Computed values

We ran GGA-PBEsol on CuAu-ordered Al0.5Ga0.5N (remark: doubtful: it includes the strain energy of another functional's geometry) and found that its ΔE_mix vs. F-43m GaN and F-43m AlN is 1.767 meV per atom.